Simulation summary

At the r2SCAN on HSE06 geometries level, N_O in IGZO (InGaZnO4) (space group #10) (Ga and Zn ordered in rows, charge 0, spin 1/2, on the O site with 2 Ga and 2 Zn at a mean 2.03 Å, about Cs symmetry) shows an integrated spin density summed over all Ga sites of -0.02 electrons, an integrated spin density summed over all In sites of 0.00 electrons, an integrated spin density summed over all N sites of 0.81 electrons, an integrated spin density summed over all O sites of 0.17 electrons and an integrated spin density summed over all Zn sites of 0.03 electrons.